{"formula": "ordered CGe0.5Si0.5", "sg": "No. 156", "xc": "DFT (LDA)", "formation energy [eV per atom]": 0.67}